Calculated properties

prereaction complex for gas-phase formation of IrH(SiHCl2)Cl(CO)2 from IrCl(CO)2 and SiH2Cl2 by oxidative addition (OA), singlet spin state
functional: ωB97X-D3(BJ)
entropy relative to the separated reactants at 298 K and 1 bar: -174.9 J/(mol K)
length of the additional Ir-Cl bond between the two reactants: 2.43 Å
Ir–Cl Mayer BO (additional inter-reactant bond): 0.39
length of the additional Cl-Si bond between the two reactants: 2.86 Å
Cl–Si Mayer BO (additional inter-reactant bond): 0.23
net Hirshfeld charge on the first reactant moiety: -0.13 e

the product complex of the gas-phase ligand exchange Ir(CH2CHCH2)(CO)3 + SiH2Cl2 → IrCl(CO)3 + SiH2ClCH2CHCH2, singlet
functional: ωB97X-D3(BJ)
entropy relative to the separated reactants at 298 K and 1 bar: -179.5 J/(mol K)
net Hirshfeld charge on the first reactant moiety: 0.25 e

pre-reaction complex of the gas-phase insertion TaI5 + SiH2 → Ta(SiH2I)I4, singlet spin state
functional: ωB97X-D3(BJ)
entropy relative to the separated reactants at 298 K and 1 bar: -153.3 J/(mol K)
length of the additional Ta-H bond between the two reactants: 1.94 Å
Ta–H Mayer BO (additional inter-reactant bond): 0.40
net Hirshfeld charge on the first reactant moiety: 0.11 e

reactant complex of the gas-phase reaction Hf(MeCp)2(CH3)2 + Si(OH)2(OSiH3)2 → Hf(OSi(OH)(OSiH3)2)(MeCp)(CH3)2 + MeCpH, singlet; second reactant: a molecular model of a geminal silanol; surface modeled: silica; MeCpH: 1-methylcyclopentadiene
functional: ωB97X-D3(BJ)
entropy relative to the separated reactants at 298 K and 1 bar: -193.0 J/(mol K)
net Hirshfeld charge on the first reactant moiety: 0.06 e